[RPBE//rev-vdW-DF2] Rh(acac)3* → Rh(CH3C(O)CHC(CH2)O)(acac)2* + H* (acac = acetylacetonate) on Rh(211) with a preadsorbed H layer of 10.1 per nm², 1.78 nm² cell, acac: acetylacetonate (remark: the reactant is unbound in this method, so this means little): transition-state energy relative to the adsorbed reactant = 0.82 eV